NaCrPuO6 (space group C2/c) by r2SCAN+U => Pu local moment 2.40 μB